Computed values

compound; symmetry; case; method; remark; result
L12 NbRu3; -; Nb-site In, 1 in 8; DFT-HSE06; -; density of states within about 0.4 eV of the Fermi energy 0.867 states/eV per atom
triclinic Mo3ReS6Te2; P1; -; rVV10; -; density of states within about 0.4 eV of the Fermi energy 0.275 states/eV per atom
tetragonal La5Ag4Al; P4/mmm; Al-site Si, 1 in 4; DFT-r2SCAN; -; energy of substitution -0.42 eV
tetragonal HfPd2In; P4/mmm; neutral In-on-Pd antisite, 32-atom cell; DFT-PBEsol; -; density of states within about 0.4 eV of the Fermi energy 0.443 states/eV per atom
trigonal GeSi11; P31m; neutral Ge-on-Si antisite (site 2 of 5), 36-atom cell, Ge-rich; LAK; doubtful: it includes the strain energy of another functional's geometry; formation enthalpy 0.18 eV
Ti3VCN3; R3m; (11-20) surface, 5.9 Å film; PET-OMAD-S (machine-learned potential); -; surface energy γ 3.06 J m-2
monoclinic Sc4GeO8(1 0 0) surface; C2/m; 5.0 Å film; DFT-HSE06; -; electron affinity 2.91 eV
tetragonal TiSiSb(1 0 0) surface; P4/nmm; 10.8 Å film; vdW-DF-cx; -; work function 4.12 eV